Calculated properties

orthorhombic Al4Ni2IrRu (#25), (001) biaxial strain, ε = +2.25% by r2SCAN => volume 13.0 A^3/atom